{"compound": "FeNbGe", "space_group": "#38", "method": "r2SCAN meta-GGA", "modulus of rigidity [GPa]": 86.0, "elastic modulus [GPa]": 221, "negative ratio of transverse to axial strain": 0.29, "density [g/cc]": 8.36, "bulk modulus under hydrostatic loading [GPa]": 173, "universal anisotropy factor AU": 0.66}
{"compound": "Mg3Pd12In", "space_group": "P4/mmm", "method": "r2SCAN meta-GGA", "modulus of rigidity [GPa]": 42.0, "elastic modulus [GPa]": 115, "negative ratio of transverse to axial strain": 0.37, "density [g/cc]": 9.88, "bulk modulus under hydrostatic loading [GPa]": 148, "universal anisotropy factor AU": 1.8}
{"compound": "CuHo₂BaO₅", "space_group": "#62", "method": "r2SCAN meta-GGA", "modulus of rigidity [GPa]": 74.7, "elastic modulus [GPa]": 190, "negative ratio of transverse to axial strain": 0.27, "density [g/cc]": 8.37, "bulk modulus under hydrostatic loading [GPa]": 137, "universal anisotropy factor AU": 0.36}
{"compound": "ZnP4", "space_group": "P21/c", "method": "r2SCAN meta-GGA", "modulus of rigidity [GPa]": 40.7, "elastic modulus [GPa]": 101, "negative ratio of transverse to axial strain": 0.25, "density [g/cc]": 3.42, "bulk modulus under hydrostatic loading [GPa]": 66.3, "universal anisotropy factor AU": 0.64}
{"compound": "TaMoB3", "space_group": "Cmcm", "method": "r2SCAN meta-GGA", "modulus of rigidity [GPa]": 219, "elastic modulus [GPa]": 534, "negative ratio of transverse to axial strain": 0.22, "density [g/cc]": 10.7, "bulk modulus under hydrostatic loading [GPa]": 317, "universal anisotropy factor AU": 0.13}
{"compound": "sodium cobalt carbonophosphate", "space_group": "#4", "method": "r²SCAN+U", "modulus of rigidity [GPa]": 21.5, "elastic modulus [GPa]": 58.7, "negative ratio of transverse to axial strain": 0.36, "density [g/cc]": 3.14, "bulk modulus under hydrostatic loading [GPa]": 68.9, "universal anisotropy factor AU": 7.8}
{"compound": "IrRh₃Y₂", "space_group": "#166", "method": "r2SCAN meta-GGA", "modulus of rigidity [GPa]": 73.2, "elastic modulus [GPa]": 193, "negative ratio of transverse to axial strain": 0.32, "density [g/cc]": 10.7, "bulk modulus under hydrostatic loading [GPa]": 179, "universal anisotropy factor AU": 0.31}
{"compound": "GaCu₂NiSc₄", "space_group": "#166", "method": "r2SCAN meta-GGA", "modulus of rigidity [GPa]": 44.0, "elastic modulus [GPa]": 115, "negative ratio of transverse to axial strain": 0.30, "density [g/cc]": 5.30, "bulk modulus under hydrostatic loading [GPa]": 97.9, "universal anisotropy factor AU": 0.52}